With r²SCAN+D4, we obtain for Br<sub>2</sub>Cl<sub>5</sub>P<sub>2</sub> (R3, rhombohedral) a magnetization M of 0.0 μB per atom.
With HSEsol, we obtain for CsAlPoTe (Fmmm) a ΔH<sub>f</sub> of -0.8 eV/atom.
With DFT-r2SCAN, we obtain for HfI<sub>5</sub>Na (P-1, triclinic) a volume of 42 Å³/atom.
With DFT-PBEsol, we obtain for Mo<sub>3</sub>Se<sub>3</sub>Tl (P6<sub>3</sub>/m, hexagonal) a ΔH<sub>f</sub> of -0.5 eV/atom.
With DFT-r2SCAN, we obtain for C<sub>2</sub>NiYb (Amm2, orthorhombic) a magnetization M of 0.1 μB per atom.
With DFT-HSE06, we obtain for B<sub>2</sub>H<sub>9</sub>K<sub>3</sub> (P-3m1, trigonal) a theoretical E<sub>g</sub>^dir of 4.96 eV.
Calculations on bismuth orthotantalate (BiTaO<sub>4</sub>) (Cmc2<sub>1</sub>, orthorhombic) with DFT-r2SCAN yield a ΔH<sub>f</sub> of -2.4 eV/atom.
Calculations on gadolinium dicarbide (GdC<sub>2</sub>) (I4/mmm, tetragonal) with DFT-r2SCAN yield a magnetization M of 0.0 μB per atom.